First-principles data

r2SCAN predicts that LiMn3O6(1 0 1) surface (Cm, No. 8) (remark: may be polar) has a surface energy of 0.94 J/m2. r²SCAN+rVV10 gives Zn3In2Te6(0 2 1) surface (C2, No. 5) a surface energy of 0.47 J/m2. r²SCAN+U gives MgGeO3 ilmenite(11-26) surface a surface energy of 1.41 J/m2. r²SCAN+rVV10 gives Ca3NiSn3(2 0 -1) surface (C2/m, No. 12) (spin polarisation off) a surface energy of 0.65 J/m2.